Calculated properties

Calculations on the gas-phase dissociative ionization e⁻ + AlBr3(NHMe2) → AlBr3⁺ + HNMe2 + 2 e⁻ with r²SCAN-D4//ωB97X-D3(BJ) (remark: not checked against measurements) yield a thermochemical threshold energy at 0 K of 12.03 eV.
Calculations on a Si atom (in H2ISi; bonded to 2 H and I, and to O of the surface) of reacted SiH2I2 (split into H2ISi (on O and Zr) and I (on Zr)) on bare monoclinic-phase ZrO2 (-111) substrate (at a coverage of 0.75/nm²) with PBEsol ΔSCF on r²SCAN+rVV10 geometries (remark: its lab check passed, but had no case like this; other products may be lower) yield a core-level Si 2p3/2 binding energy (from the vacuum level of the adsorbate-free surface, calibrated to one measured line) of 106.78 eV.
Calculations on the gas-phase reaction Sn(acnac)2 → Sn(acnac) + acnac (acnac: 4-methylamino-3-penten-2-onato) with PBE0-D3(BJ) (remark: not checked against measurements) yield a bond dissociation enthalpy at 298 K of 307.7 kJ/mol and a reaction entropy at 298 K and 1 bar of 239 J/(mol K).
With CCSD(T)//ωB97X-D3(BJ), we obtain for the C2HF3 + F channel of gas-phase CHF2CF2 dissociation (parent molecule: 1,1,2,2-tetrafluoroethyl radical) (remark: not checked against measurements) a bond dissociation energy at 0 K of 2.50 eV.
With r²SCAN+rVV10, we obtain for yttrium- and titanium-doped Pca2_1 ZrO2 with the two dopants on 6.25% and 3.12% of the cation sites respectively and 1.56% of the O sites vacant for charge compensation (σ = 0, one Zr29Y2TiO63 SQS supercell, coherent polarization reversal with polar/spacer layer exchange) (remark: not checked against measurements) a switching barrier of 21.1 meV per formula unit, an energy of the reversed state relative to the start, with the dopants left in place of 7.9 meV per formula unit and a spontaneous polarization (half the charge switched along c) of 47.4 μC/cm².
Calculations on a Ga atom (bonded to 5 O; 3.53 Å from the defect) at an O vacancy (charge 0; the missing O was bonded to 3 Ga; nearest metals Ga at 1.5 Å, Ga at 1.9 Å, Ga at 2.5 Å, Ga at 3.1 Å and Ga at 3.5 Å) in non-crystalline Ga-Zn oxide of metal composition Ga:Zn = 5:1 with HSE06 on r²SCAN geometries (remark: such values missed their lab check; a learned potential made the glass; the sign means little, as η is near 1) yield a quadrupole coupling C_Q of ⁷¹Ga of 9.4 MHz.
Calculations on a C atom (bonded to 3 H and C) of intact adsorbed EtOH on clean MgO(100) surface (at a coverage of 0.71/nm²) with PBEsol ΔSCF on r²SCAN+rVV10 geometries (remark: not checked against measurements) yield a core-level C 1s binding-energy shift (relative to C bonded to 3 H and C in gaseous EtOH) of -0.85 eV.
With PBEsol on r²SCAN+rVV10 geometries, we obtain for a short-circuited Al(001)/KNbO3(001)/Al(001) capacitor with a tetragonal P4mm film (16 cation planes thick, ending in NbO2 below and KO above, fcc Al strained to fit the film, abrupt single-domain model) (remark: not checked against measurements; an electrode reconstructed; sensitive to the k-mesh; carriers spilled into the film in r2SCAN+rVV10, so barriers and fields reflect a pinned band edge, not the interface) a difference between the polarities in the two interfaces' mean electron barrier (polarized up minus down) of -0.13 eV.
Calculations on a Re-for-Ga substitution in beta-Ga2O3 (most favourable atomic arrangement for each defect charge) with HSE06 (remark: the supercell may bias an open shell's anisotropy; not checked against measurements) yield a lowest principal value of the elastic dipole (positive if it expands the crystal) (charge +3, Fermi level at the valence band top) of 2.9 eV, a middle principal value of the elastic dipole (positive if it expands the crystal) (charge +3, Fermi level at the valence band top) of 9.2 eV and a highest principal value of the elastic dipole (positive if it expands the crystal) (charge +3, Fermi level at the valence band top) of 10.3 eV.
Calculations on Si-Si dimer bond cleavage by aqueous HF2⁻ at SiH-Si in the H-terminated nine-atom Si(100) cage cluster model of silicon (3 extra explicit H2O, [etchant] = 1 M, associative pathway) with ωB97M-V/SMD//B3LYP-D4 (remark: this method missed its lab check; no saddle was found, so a constrained structure stands in for it) yield a Gibbs energy of the second transition state relative to the separated reactants (Si-Si breaks, 25 °C) of 69.8 kJ/mol.
Calculations on Si-Ge bond breaking by HF(aq) plus H3O⁺(aq) in SiGe modeled as a Si(GeH3)(OH)2-GeH3 cluster (associative route in 1 M pre-associated etchant with 3 extra explicit solvent waters) with PBE0-D3(BJ)/SMD//B3LYP-D4 (remark: this method missed its lab check; ωB97M-V's barriers for Ge and SiGe are far above those from measured etch rates) yield a Gibbs energy barrier at 25 °C (largest rise from the reactants or any minimum reached first) of 78.6 kJ/mol and a log10 of the Eyring rate per bond in s⁻¹ (25 °C, 1 mol/L of preassociated etchant) of -1.0.
With HSE06, we obtain for interstitial Ni in C (space group Fd-3m) (remark: a lower state may be missing; this method missed its lab check on levels) a zero phonon line (electron capture at charge +1) of 4.73 eV, a relaxation energy (electron capture at charge +1) of 0.55 eV, a mean phonon energy (electron capture at charge +1) of 45 meV, a lower bound on the Huang Rhys factor (electron capture at charge +1) of 12.4, a classical barrier to nonradiative capture (electron capture at charge +1) of 7.88 eV and an emission peak if radiative (electron capture at charge +1) of 4.18 eV.
Calculations on a Ga atom (bonded to 5 O; to 4 O without the defect; 3.92 Å from the defect) at an O vacancy holding two H (charge 0; as two H on metals; the missing O was bonded to 2 In and 1 Ga; nearest metals Ga at 1.7 Å, In at 2.0 Å, In at 2.4 Å, Ga at 3.3 Å and Zn at 3.8 Å) in low-density amorphous InGaZnO4 (4.75 g/cm³) with r2SCAN (remark: not checked against measurements; a learned potential made the glass; with the core hole its sign may differ) yield an initial-state Ga 1s binding-energy shift (relative to its element's mean in the defect-free film) of 0.14 eV and an initial-state Ga 1s binding-energy shift (relative to the same atom without the defect) of -0.05 eV.
Calculations on the etch step (*Ge)3GeH + HF(g) + H2O(g) → (*Ge)3GeF + H2(g) + H2O(g) (HF replacing H, with H2O as the proton's relay) on Ge(111):H (1 H per top Ge) (1.25 nm² slab model) with transition-state theory on HSE06-D3(BJ)//r²SCAN+rVV10 (remark: r2SCAN+rVV10 missed its lab check on barriers) yield a log10 of the rate constant of crossing the barrier in s⁻¹ (from the adsorbed state, 25 °C) of -14.3, a log10 of the rate constant of crossing the barrier in s⁻¹ (from the adsorbed state, 250 °C) of -3.6 and a log10 of the rate constant of crossing the barrier in s⁻¹ (from the adsorbed state, 600 °C) of 2.0.
With r²SCAN+rVV10//rev-vdW-DF2, we obtain for the Cl-precovered (3.2 atoms/nm²) Si termination of tetragonal MoSi2(112) with one H adatom added (lateral cell area: 1.24 nm²) (remark: the same calculation in rev-vdW-DF2 missed its lab check on clean surfaces) a formation energy (against H2(g)) of -0.29 eV and a change in adsorption energy from the clean surface (positive if weaker) of 0.33 eV.
Calculations on gaseous FeO(OH) (name: hydroxooxoiron) with PBE0-D3(BJ)//ωB97X-D3(BJ) (remark: not checked against measurements) yield an anion vertical detachment energy of 2.13 eV.
With PBE0-D3(BJ)/SMD//B3LYP-D4 with no outer waters, we obtain for the aqueous conversion of [Cu(C4H2O4)(H2O)3] (square pyramidal, doublet, ligand bound by 2 carboxyl O) to [Cu(C4H2O4)(H2O)5] (octahedral, doublet, ligand bound by 1 carboxyl O) (balanced by liquid water; ligand, in any protonation state: maleate) (remark: not checked against measurements) a standard Gibbs energy change at 25 °C of 20.0 kJ/mol.
With RPBE//rev-vdW-DF2, we obtain for H2* dissociation into 2 H* on the Si/Ti-terminated Ti5Si3(0001) surface (remark: not checked against measurements; the program warned about an electronic state; its magnetic state may differ from rev-vdW-DF2's) a reaction energy (each species adsorbed separately) of -2.16 eV.
Calculations on the reaction N-H* + Hf(OiPr)4 → N-Hf(OiPr)3* + iPrOH (Hf(OiPr)4 = tetraisopropoxohafnium) at a full inhibitor layer of acetic acid (bound by AcOH + NH2* → C2H3O2* + NH3; 4.3 per nm²), less one molecule per cell, on non-crystalline Si3N4 with 4.3 surface NH2 and 4.3 surface NH per square nanometer (slab cell with a surface area of 1.16 nm²) with r²SCAN+rVV10 (remark: not checked against measurements; its edge-sharing tetrahedra may be unusually reactive; one patch of a glass that a learned potential made; the slab has a lower form) yield a transition-state energy (relative to the separated reactants) of -0.29 eV, a shift of the transition-state energy by the inhibitor (inhibited less uninhibited surface, each at its best site) of 0.90 eV, a reaction energy (from the separated reactants to the adsorbed products) of -0.67 eV and a reaction energy (from the separated reactants to the separated products) of -0.54 eV.
With scalar-relativistic r²SCAN, we obtain for a single gas-phase pair of neutral Fe and Br atoms (spin-polarized (unrestricted), lowest state found) a net number of unpaired spins (2 Å apart) of 3.
With ωB97M-V//r²SCAN+rVV10, we obtain for the reaction [C2H2N3]* + Hf(NMe2)4 → NMe2* + [C2H2N3]Hf(NMe2)3* (Hf(NMe2)4 = tetrakis(dimethylamido)hafnium) at a full inhibitor layer of 1,2,4-triazole (bound by triazole + OH* → C2H2N3* + H2O; 4.2 per nm²), less one molecule per cell, on amorphous HfO2 with 6.7 OH/nm² (slab cell with a surface area of 1.19 nm²) (remark: not checked against measurements; from a constrained structure, not a true saddle; one patch of a glass that a learned potential made) a transition-state energy (relative to the separated reactants) of -0.11 eV and an activation barrier (from the adsorbed state) of 1.23 eV.
With r2SCAN, we obtain for m-Hf0.5Zr0.5O2 (space group P21/c) with substitutional La at 6.25% of cation sites and F at 3.12% of anion sites (fully relaxed, single Hf15Zr15La2O62F2 SQS) a mean static permittivity (at fixed strain) of 19.9, a lowest principal static permittivity (at fixed strain) of 16.6, a middle principal static permittivity (at fixed strain) of 20.4 and a highest principal static permittivity (at fixed strain) of 22.6.
With ωB97M-V//ωB97X-D3(BJ), we obtain for the gas-phase dissociative electron attachment e⁻ + SiCl(OMe)2 → Si(OMe)2 + Cl⁻ (remark: not checked against measurements) a thermochemical threshold energy at 0 K of -0.99 eV.
Calculations on the C interstitial in zincblende GeSi with HSE06 (remark: a lower state may be missing; this method missed its lab check on levels) yield a zero phonon line (electron capture at charge +1) of 0.80 eV, a relaxation energy (electron capture at charge +1) of 0.14 eV, a mean phonon energy (electron capture at charge +1) of 49 meV, a lower bound on the Huang Rhys factor (electron capture at charge +1) of 2.9, a classical barrier to nonradiative capture (electron capture at charge +1) of 0.75 eV and an emission peak if radiative (electron capture at charge +1) of 0.65 eV.